Compound	Space group	System	Theory	Remark	Result
hafnium vanadium oxide Hf3VO8	No. 12	+1% [010] uniaxial strain	PBEsol	doubtful	electronic density of states near the Fermi level (within about 0.4 eV) 0.273 states/eV per atom; spin polarization P close to the Fermi level 98.98 %
HfGe2SiO8	No. 5	-	MACE-MPA-0 (machine-learned potential)	-	atomic volume 18.1 Å3/atom
WHfMo2S8	P-6m2	-	rev-vdW-DF2	-	ρ 5.977 g cm⁻³; average distance from each atom to its closest neighbor 2.446 angstrom; lattice constant a 3.252 angstrom; c-axis length 24.59 angstrom; Hf-site bond length averaged over the 6 nearest neighbours 2.494 angstrom
ScBiO2Se	No. 107	-	MACE-MPA-0+D3(BJ) (machine-learned potential)	without LO-TO splitting	highest optical phonon frequency at Γ 500 cm-1
scandium yttrium aluminum oxide ScYAl2O6	No. 44	-	GW (G0W0@PBE)	-	calculated band gap E_g 6.13 eV
PtSSe	No. 12	biaxially strained by +1.5% in the (010) plane	PBE+D3(BJ)	-	calculated band gap E_g 0.00 eV
KAuSeO6	No. 149	pressure: 4 GPa	PBE	-	minimum optical phonon frequency ω_min at the Γ point (imaginary modes negative) 130.5 cm-1; mean electronic dielectric constant ε_∞ 5.169; polarization-averaged long-wavelength refractive index 2.273
lead tin hafnium oxide Pb3SnHf2O9	No. 123	-	PBEsol	-	ρ 9.941 g cm⁻³; average distance from each atom to its closest neighbor 2.212 angstrom; lattice constant a 4.113 angstrom; c-axis length 12.26 angstrom; Hf-site bond length averaged over the 6 nearest neighbours 2.056 angstrom
CdNiO2	R-3m	-	BLYP	doubtful	electronic density of states near the Fermi level (within about 0.2 eV) 0.061 states/eV per atom; spin polarization P close to the Fermi level 43.37 %
Cd3ZnS3Se	No. 160	biaxially strained by +0.8% in the (10-10) plane	PET-OMat-S+D3(BJ) (machine-learned potential)	-	strain energy E_s 0.877 meV/atom; direction-averaged in-plane stress σ_ip (positive for tension) 0.696 GPa
lead zirconium tin oxide Pb2ZrSnO6	No. 25	-	HSE06	-	calculated direct band gap 3.458 eV
Zr2CN	R-3m	-	LDA	-	electronic density of states near the Fermi level (within about 0.4 eV) 0.256 states/eV per atom
scandium tantalum oxide ScTaO4	No. 7	biaxially strained by +2% in the (010) plane	r²SCAN	-	lattice constant a 5.136 angstrom; unit-cell parameter b 5.011 angstrom; c-axis length 5.282 angstrom; ρ 7.172 g cm⁻³; average distance from each atom to its closest neighbor 1.984 angstrom; shortest bond length from Sc to its first coordination sphere 2.079 angstrom
cadmium manganese telluride CdMnTe2	No. 164	-	LDA	-	atomic volume 24.9 Å3/atom
TaNbSe5	Cm	-	MACE-MPA-0 (machine-learned potential)	doubtful: it relaxed to a cell whose proportions differ from the given one's by over 8%	arithmetic mean of the Voigt and Reuss shear moduli 11.43 GPa; VRH Young's modulus 29.47 GPa
barium bismuth oxide Ba2Bi2O5	No. 14	biaxially strained by -1.2% in the (001) plane	BLYP	-	m_h* (harmonic average over directions) 1.427 m₀